Computed values

* molybdenum trioxide in P4/nmm, tetragonal: DFT (LDA) (remark: doubtful: it includes the strain energy of another functional's geometry) formation energy from the elements -2.2 eV atom⁻¹ [experimental value: MoO3 (molybdite, Pnma): formation enthalpy -745.2 kJ/mol (298 K)]
* Ga₃AlN₂Sb₂ in Cm, monoclinic: DFT (LDA) formation energy from the elements -0.2 eV atom⁻¹
* Mg₃O₂Se in P3̄m1, trigonal: DFT-PBEsol formation energy from the elements -2.0 eV atom⁻¹
* Co₃Ni₃N₂ in P321, trigonal, (1+1) SL: DFT-PBEsol (remark: doubtful) formation energy from the elements -0.1 eV atom⁻¹
* TiWCo₄Al₂ in P4/mmm, tetragonal, (1+1) SL: PET-OMat-S (machine-learned potential) formation energy from the elements -0.3 eV atom⁻¹
* B1 cesium bromide: DFT (r2SCAN) formation energy from the elements -2.1 eV atom⁻¹ [experimental value: CsBr (Pm-3m): formation enthalpy -395 kJ/mol (298 K)]
* HfTiMo₂CN₃ in P3m1, trigonal, (1+1) SL: DFT (r2SCAN) (remark: doubtful: it includes the strain energy of another functional's geometry) formation energy from the elements -0.8 eV atom⁻¹
* vanadium disulfide, sheet: DFT (LDA) (remark: doubtful: it includes the strain energy of another functional's geometry) formation energy from the elements -1.0 eV atom⁻¹
* SrNaInHg in P4/nmm, tetragonal, (1+1) SL: PET-OMat-S (machine-learned potential) formation energy from the elements -0.3 eV atom⁻¹
* Co₂NiPdGeSi₃ in Pm, monoclinic, (2+2) SL: SevenNet-0 (machine-learned potential) formation energy from the elements -0.5 eV atom⁻¹
* TaSnS₂ in P6₃/mmc, hexagonal: DFT-PBE (remark: doubtful: it includes the strain energy of another functional's geometry) formation energy from the elements -0.9 eV atom⁻¹
* ordered Ti₀.₅Zr₀.₅N in P6̄m2, hexagonal: PET-OMAD-S (machine-learned potential) formation energy from the elements -1.8 eV atom⁻¹